First-principles data

- Y₆As₅S in C2/m: DFT (r2SCAN) Y–As nearest-neighbor distance 2.88 Å, Y–S nearest-neighbor distance 2.89 Å
- Cs₂RhOCl₅ in Cmcm: r²SCAN+rVV10 Rh–O nearest-neighbor distance 1.76 Å, Rh–Cl nearest-neighbor distance 2.35 Å, Cs–Cl nearest-neighbor distance 3.46 Å
- TlCuAlF₆ in C2: r²SCAN+U Al–F nearest-neighbor distance 1.79 Å, Cu–F nearest-neighbor distance 1.90 Å, Tl–F nearest-neighbor distance 2.76 Å
- Ti₅TaN₆ in C2/m: DFT (r2SCAN) Ti–N nearest-neighbor distance 2.10 Å, Ta–N nearest-neighbor distance 2.15 Å
- MgPd₄In in Cmmm: DFT (r2SCAN) Mg–Pd nearest-neighbor distance 2.72 Å, Pd–In nearest-neighbor distance 2.72 Å
- Sr2NiRhZn6 in Fm-3m: DFT (r2SCAN) Ni–Zn nearest-neighbor distance 2.29 Å, Rh–Zn nearest-neighbor distance 2.41 Å, Sr–Zn nearest-neighbor distance 3.33 Å
- Y₂Mo₃Ge₄ in Pnma: DFT (r2SCAN) Mo–Ge nearest-neighbor distance 2.58 Å, Y–Ge nearest-neighbor distance 2.81 Å
- NbPd₆Au₂ in P4₂/mnm: DFT (r2SCAN) Nb–Pd nearest-neighbor distance 2.74 Å, Pd–Au nearest-neighbor distance 2.75 Å
- Cu2S in Pnma: DFT (r2SCAN) Cu–S nearest-neighbor distance 2.22 Å
- Sc₉Mg₃O₂ in P3̄m1: DFT (r2SCAN) Sc–O nearest-neighbor distance 2.23 Å, Sc–Mg nearest-neighbor distance 3.18 Å
- ScMgZn₆ in Amm2: DFT (r2SCAN) smallest zinc–zinc separation d_min 2.59 Å, Sc–Zn nearest-neighbor distance 2.79 Å, Mg–Zn nearest-neighbor distance 2.80 Å
- MnV₃(PO₄)₄ in Pm: r²SCAN+U P–O nearest-neighbor distance 1.49 Å, V–O nearest-neighbor distance 1.91 Å, Mn–O nearest-neighbor distance 1.98 Å